r2SCAN+rVV10//rev-vdW-DF2 predicts that the reaction SiH3N(CH3)2* → SiH2N(CH3)2* + H* on Si-terminated NbSi2(10-12) (remark: not checked against measurements) has a ΔrE for separately adsorbed species of -0.53 eV.
DLPNO-CCSD(T)/CBS//B3LYP-D4 plus ωB97M-V/SMD solvation predicts that the cleavage of the B–O bond in the borosilicate glass model cluster B(OH)₂–OSi(OH)₃ by aqueous HF in the presence of H₃O⁺ (associative route in 1 M pre-associated etchant with 3 extra explicit solvent waters, an alternative to the lowest-lying route located) (remark: this method missed its lab check) has a Δ‡G at 25 °C (greatest increase from the reactants or any preceding local minimum) of 54.0 kJ/mol.
HISS predicts that nitrogen vacancy near the interface of silicon (001) with Si₃N₄ (at a depth of 2.1 Å in amorphous Si₃N₄ from interface 1, 3-fold coordinated by Si) (remark: one site in one model; the same calculation in HSE06 missed its lab check) has a spacing of the (q/q−1) and (q+1/q) charge transition levels, U_eff = ε(q/q−1) − ε(q+1/q), at q = 0 of 0.96 eV.
LAK on r2SCAN geometries gives a Ga atom (bonded to 4 O; 3.21 Å from the defect) at an O vacancy holding two H (charge +2; as one H on metal and a hydroxyl; the missing O was bonded to 2 Ga and 1 Zn; nearest metals Ga at 1.7 Å, Zn at 1.9 Å, Ga at 2.5 Å, Ga at 3.1 Å and In at 3.5 Å) in a-InGaZnO (In:Ga:Zn = 1:3:2) (remark: such values missed their lab check; a learned potential made the glass; the sign means little, as η is near 1) a ⁷¹Ga quadrupolar coupling constant C_Q of 18.1 MHz.
transition-state theory on HSE06-D3(BJ)//r2SCAN+rVV10 predicts that RuO4 adsorbed on AlN(0001) with 75% of the surface Al atoms bearing NH₂ and 25% bearing NH₃ (lateral cell area: 1.00 nm²) (remark: not checked against measurements; the polar slab has an unscreened field) has an Arrhenius Ea for molecular desorption at 250 °C of 0.32 eV, a log10 k_des (k_des in s⁻¹) for desorption of the intact molecule at 150 °C of 11.3, a log10 k_des (k_des in s⁻¹) for desorption of the intact molecule at 250 °C of 12.0, a log10 k_des (k_des in s⁻¹) for desorption of the intact molecule at 350 °C of 12.5 and a log10 k_des (k_des in s⁻¹) for desorption of the intact molecule at 450 °C of 12.8.
ωB97M-V/C-PCM//B3LYP-D4 gives the H₃PO₄-aided reaction of Si(NH₂)₂F-N(SiH₃)₂ (SiN cluster model) with liquid water to break the Si-N bond (3 additional explicit H₂O, etchant at 1 mol L⁻¹, associative reaction path) (remark: this method missed its lab check; the change with temperature is unreliable; ωB97M-V's Si-N barriers are far below those from measured etch rates) a log10 of the Eyring rate constant per bond (s⁻¹) at 80 °C and 1 M etchant of 5.9 and a log10 of the Eyring rate constant per bond (s⁻¹) at 160 °C and 1 M etchant of 5.2.
RPBE predicts that 1/2⟨111⟩ edge dislocation with an C interstitial in iron (Im3̄m) (1/2⟨111⟩(110) slip system, dislocation line along ⟨112⟩, one defect every 7.0 Å along the dislocation) (remark: functionals differ widely in iron) has a Hirshfeld-projected atomic moment of carbon at the dislocation core of 0.10 Bohr magnetons.
rev-vdW-DF2 gives a single Sb-for-Si substitution 0.3 Å under the mixed Ni–Si termination of NiSi(111) (crystal axes b, a, c in order of increasing length) (remark: this method missed its lab check on pure metals) an E_subst for Sb replacing Si, with μ(Sb) = E(SbH₃, gas) − (3/2)E(H₂, gas) and μ(Si) = E(solid Si) per atom of -1.80 eV and a segregation energy relative to the equivalent site 4.9 Å below the surface (negative if this site is favored) of -1.78 eV.
GGA-PBEsol gives a 2-atom Mn cluster on bare Ge(100), with buckled dimers (p(2×2)) (lowest form found, including any reaction with the surface) (remark: the same calculation in r2SCAN+rVV10 missed its lab check; an atom lies within the surface; it reacts with the surface, and a lower structure may well be missing; its magnetic state differs between methods) a cluster binding energy per atom vs. separated adatoms on the surface (positive = bound) of 0.17 eV.
B2GP-PLYP-D3(BJ)//ωB97X-D3(BJ) gives the gas-phase dissociative electron attachment e⁻ + CrO2H(OiPr) → Cr(O)H(OiPr)⁻ + O (remark: not checked against measurements; the double hybrid and the other functionals disagree) a thermodynamic threshold energy at 0 K of 4.87 eV.
r2SCAN+rVV10 gives HfCl4 adsorbed on clean platinum (111) surface (lateral cell area: 1.07 nm²) (remark: its electronic state is in doubt) a molecular ΔE_ads (negative for binding) of -2.01 eV.
vdW-DF2 gives Si₂H₆ on the Ru(0001) surface covered by one monolayer of H occupying fcc threefold hollows (molecularly adsorbed at 0.99 per nm²) (remark: not checked against measurements) an adsorption energy (negative if bound) of -0.28 eV.
rev-vdW-DF2 predicts that the reaction C2H2* → 2 CH* on Rh(111) precovered with 15.9 Si per nm² (1.01 nm² cell) (remark: this method missed its lab check on clean surfaces' barriers) has an Ea from the adsorbed reactant of 1.00 eV, an Ea of the reverse step, with the products adsorbed apart as the reference of 1.42 eV and a saddle-point energy with respect to the gaseous reactant of -1.05 eV.
LAK gives Al on Hf's site in a stack of amorphous HfO2 and amorphous SiO2 between TiN(001) electrodes with 1.7 more O per nm² (11.1 Å from the electrode's outer plane at interface 1 (with the amorphous HfO2) and 1.1 Å from the boundary between the oxides, in the amorphous HfO2, at a site bonded to 6 O, 8.6×10¹³ per cm²) (remark: one site in one model; includes a wider rearrangement of the stack; a lone defect's would differ; not checked against measurements) a formation enthalpy at the electrode's Fermi energy, relative to fcc Al and hcp Hf metals of 0.16 eV.
transition-state theory on rev-vdW-DF2//r2SCAN+rVV10 gives tricarbonyl(trimethylenemethane)ruthenium adsorbed on a full inhibitor layer of butylphosphonic acid (bound by BuPO3H2 + OH* → PC4H10O3* + H2O; 4.5 per nm²) on hydroxylated monoclinic ZrO2(-111), with 4.5 bridging OH per nm² (1.33 nm² cell) (remark: not checked against measurements; the reference layer relaxed to a lower form; with estimated vibrations) a log10 k_des (k_des in s⁻¹) for desorption of the intact molecule at 150 °C of 12.9.
HSE06 on r2SCAN geometries predicts that an O atom (bonded to 1 In and 3 Zn; 3.85 Å from the defect) at an O vacancy holding one H (charge +1; as H on metal; the missing O was bonded to 4 Zn; nearest metals Zn at 1.8 Å, Zn at 1.8 Å, Zn at 2.4 Å, Zn at 2.9 Å and Zn at 3.1 Å) in amorphous In-Zn-O with In:Zn = 1:5 (remark: such values missed their lab check; a learned potential made the glass) has a C_Q (e²qQ/h) of ¹⁷O of 1.95 MHz.